Within DFT (r2SCAN), BaS2 (space group C2/c) is found to have a hole effective mass in the heaviest direction of 7.74 m_0, a VB1–VB2 splitting at the VBM of 0.15 eV, a minimum interband spacing to the next-higher band over near-edge electron states of 0.07 eV and a smallest separation ΔE_min to the next band for near-edge hole states of 0.09 eV.